First-principles data

Task: estimate the TASK result for TiAlN2 [P4/mmm].
Answer: density of states within about 0.4 eV of the Fermi energy 0.248 states/eV per atom

Task: estimate the SCAN result for trigonal PbSi₅C₄Ge₂ [P3m1].
Answer: density of states within about 0.4 eV of the Fermi energy 0.148 states/eV per atom

Q: What does vdW-DF3-opt1 give for tetragonal Zr₄SeS₃ [I4mm]?
A: The density of states within about 0.4 eV of the Fermi energy is 0.617 states/eV per atom.

Q: What does LDA give for BaRhSi3 [Fmm2]?
A: The density of states within about 0.4 eV of the Fermi energy is 0.423 states/eV per atom.

Task: estimate the vdW-DF2 result for cubic Nb₆IrPt [Pm3̄].
Answer: density of states within about 0.4 eV of the Fermi energy 0.959 states/eV per atom

Task: estimate the PBEsol result for orthorhombic Zr₂Zn₂Al₃In [Fmmm].
Answer: density of states within about 0.4 eV of the Fermi energy 0.261 states/eV per atom, G_Hill 77.17 GPa, Hill-averaged Young's modulus 187.2 GPa, highest Γ-point phonon frequency of the simulation cell 335.9 cm⁻¹, mixing energy relative to ZrZnAl₂ and ZrZnIn₂ in the P4/mmm structure 21.83 meV/atom and Poisson's ratio (Hill) 0.213

Q: What does HSE06 give for AlB2-type hafnium diboride [P6/mmm]?
A: The density of states within about 0.4 eV of the Fermi energy is 0.087 states/eV per atom.

Q: What does HSE06 give for monoclinic Nb₈Ni₃Ru [C2/m] (-1% biaxial strain in the (001) plane)?
A: The density of states within about 0.4 eV of the Fermi energy is 0.734 states/eV per atom, the strain energy per atom is 2.766 meV/atom and the average of the two in-plane principal stresses (tension taken as positive) is -2.822 GPa.

Task: estimate the optB88-vdW result for Lu4HfZrN6 [C2/m].
Answer: density of states within about 0.4 eV of the Fermi energy 0.178 states/eV per atom

Task: estimate the HISS result for W5Mo [Cmmm].
Answer: density of states within about 0.4 eV of the Fermi energy 0.305 states/eV per atom

Task: estimate the TASK result for Nb4Se3S5 [Cm].
Answer: density of states within about 0.4 eV of the Fermi energy 0.509 states/eV per atom

Q: What does rVV10 give for tetragonal Hf₂SiPTe₂ [P4̄m2]?
A: The density of states within about 0.4 eV of the Fermi energy is 0.241 states/eV per atom and the highest Γ-point phonon frequency of the simulation cell is 355.3 cm⁻¹.

Q: What does LDA give for monoclinic Cu₃Zr₂TiN₆ [C2/m]?
A: The density of states within about 0.4 eV of the Fermi energy is 0.653 states/eV per atom.

Task: estimate the HSE06 result for monoclinic YSc₃Al₄Pb₄ [Cm].
Answer: density of states within about 0.4 eV of the Fermi energy 0.357 states/eV per atom

Task: estimate the r2SCAN result for monoclinic Hf₁₀PbSi [C2/m] (on the lattice of Ti10PbSi).
Answer: density of states within about 0.4 eV of the Fermi energy 0.772 states/eV per atom

Task: estimate the LDA result for orthorhombic TaV₂Pd₂ [Fmmm].
Answer: density of states within about 0.4 eV of the Fermi energy 0.985 states/eV per atom

Task: estimate the BEEF-vdW result for tetragonal Pd₄Pt₄Ag [I4/mmm].
Answer: density of states within about 0.4 eV of the Fermi energy 1.544 states/eV per atom and mixing energy relative to Pt₈Ag and Pd₈Ag in the I4/mmm structure -16.21 meV/atom

Task: estimate the PBEsol result for monoclinic MoW₂Mn₆Pt₃ [C2/m].
Answer: density of states within about 0.4 eV of the Fermi energy 0.889 states/eV per atom, spin polarization near EF -23.28 %, G_Hill 152.2 GPa, Hill-averaged Young's modulus 386.5 GPa, highest Γ-point phonon frequency of the simulation cell 269.8 cm⁻¹ and largest on-site spin moment 1.154 Bohr magnetons

Q: What does BEEF-vdW give for tetragonal Pt₅Au₄ [I4/mmm]?
A: The density of states within about 0.4 eV of the Fermi energy is 0.942 states/eV per atom.

Q: What does LDA give for tetragonal CdHgSnGeAs₄ [I4̄]?
A: The density of states within about 0.4 eV of the Fermi energy is 0.173 states/eV per atom, the highest Γ-point phonon frequency of the simulation cell is 258.8 cm⁻¹ and the mixing energy relative to Cd₂SnGeAs₄ and Hg₂SnGeAs₄ in the I4̄2m structure is 0.472 meV/atom.

Q: What does HSE06 give for CuRhAl2 [P4/mmm]?
A: The density of states within about 0.4 eV of the Fermi energy is 0.291 states/eV per atom and the highest Γ-point phonon frequency of the simulation cell is 329.0 cm⁻¹.

Q: What does HSE06 give for Pd8SnGe [C2/m]?
A: The density of states within about 0.4 eV of the Fermi energy is 0.304 states/eV per atom and the highest Γ-point phonon frequency of the simulation cell is 249.9 cm⁻¹.

Q: What does r2SCAN give for orthorhombic La₂CdO₂ [Fmmm]?
A: The density of states within about 0.4 eV of the Fermi energy is 0.527 states/eV per atom.

Task: estimate the r2SCAN result for TaNbWZn [I4/mmm].
Answer: density of states within about 0.4 eV of the Fermi energy 0.475 states/eV per atom, highest Γ-point phonon frequency of the simulation cell 235.2 cm⁻¹ and mixing energy relative to Nb₂WZn and Ta₂WZn in the P4/mmm structure 0.600 meV/atom

Task: estimate the r²SCAN+SOC result for monoclinic Zr₆Al₂GaC₃ [C2/m] (-3% biaxial strain in the (001) plane, other dimensions held).
Answer: density of states within about 0.4 eV of the Fermi energy 0.378 states/eV per atom, strain energy per atom 34.40 meV/atom and average of the two in-plane principal stresses (tension taken as positive) -11.24 GPa

Task: estimate the r²SCAN+SOC result for orthorhombic LiMg₃La₂Pd₄ [C222].
Answer: density of states within about 0.4 eV of the Fermi energy 0.468 states/eV per atom and mixing energy relative to Mg₂LaPd₂ and Li₂LaPd₂ in the I4/mmm structure -3.704 meV/atom

Task: estimate the HSE06 result for Hf4Nb4NiPd3 [I4mm].
Answer: density of states within about 0.4 eV of the Fermi energy 0.615 states/eV per atom

Task: estimate the rVV10 result for monoclinic titanium tritelluride [P2₁/m].
Answer: density of states within about 0.4 eV of the Fermi energy 0.418 states/eV per atom, G_Hill 13.19 GPa, Hill-averaged Young's modulus 35.24 GPa, highest Γ-point phonon frequency of the simulation cell 237.1 cm⁻¹ and Poisson's ratio (Hill) 0.336

Task: estimate the PBEsol result for MnFe2S4 [C2/m] (remark: doubtful).
Answer: density of states within about 0.4 eV of the Fermi energy 0.771 states/eV per atom

Task: estimate the rSCAN result for monoclinic TiNb₃Al₄ [Pm].
Answer: density of states within about 0.4 eV of the Fermi energy 0.584 states/eV per atom

Task: estimate the PBEsol result for tetragonal Sc₆Co₂NiPt₃ [I4mm].
Answer: density of states within about 0.4 eV of the Fermi energy 0.609 states/eV per atom, spin polarization near EF 1.40 %, G_Hill 47.07 GPa, Hill-averaged Young's modulus 126.7 GPa, highest Γ-point phonon frequency of the simulation cell 294.3 cm⁻¹ and largest on-site spin moment 0.655 Bohr magnetons

Q: What does HSE06 give for tetragonal V₂Ni₅Pd [I4/mmm]?
A: The density of states within about 0.4 eV of the Fermi energy is 0.481 states/eV per atom, the spin polarization near EF is 57.06 %, the largest on-site spin moment is 1.508 Bohr magnetons and the mixing energy relative to VPd₃ and VNi₃ in the Pm3̄m structure is 33.59 meV/atom.